Compound & Space group & Method & Remark & Result \\
\hline
ReSb7As24Te48 & Cm & r2SCAN+rVV10 & the magnetic order is undecided & maximum local magnetic moment 1.10 μ_B; magnetization 0.01 T; FM stabilisation energy against the most favourable competing order 0.0 meV per magnetic atom \\
monoclinic As8Ga31MnSb24 & Cm & r2SCAN+rVV10 & - & maximum local magnetic moment 4.01 μ_B; magnetization 0.03 T; absolute spin polarisation at the Fermi level 59 %; FM stabilisation energy against the most favourable competing order 4 meV per magnetic atom \\
monoclinic YMnSn2 intermetallic & C2/m & r2SCAN & - & maximum local magnetic moment 3.86 μ_B; magnetization 0.00 T; absolute spin polarisation at the Fermi level 0.00 %; FM stabilisation energy against the most favourable competing order -121 meV per magnetic atom \\
Fe2InO4 & C2/m & r2SCAN & - & maximum local magnetic moment 3.51 μ_B; magnetization 0.00 T; FM stabilisation energy against the most favourable competing order -92 meV per magnetic atom \\
CuAl2-type BMn2 & - & r2SCAN & - & maximum local magnetic moment 2.62 μ_B; magnetization 0.03 T; absolute spin polarisation at the Fermi level 39 %; FM stabilisation energy against the most favourable competing order -277 meV per magnetic atom \\
spinel Co3Se4 & Fd-3m & r2SCAN & the magnetic order is undecided & maximum local magnetic moment 2.04 μ_B; magnetization 0.00 T \\
tetragonal molybdenum oxide (Mo2O5) & I-4 & r2SCAN & the magnetic order is undecided & maximum local magnetic moment 0.53 μ_B; magnetization 0.03 T; absolute spin polarisation at the Fermi level 9 %; FM stabilisation energy against the most favourable competing order 2 meV per magnetic atom \\
tetragonal iron aluminum silicide (Fe14AlSi) & P4/mmm & r2SCAN & - & maximum local magnetic moment 2.81 μ_B; magnetization 2.20 T; absolute spin polarisation at the Fermi level 36 %; FM stabilisation energy against the most favourable competing order 100 meV per magnetic atom \\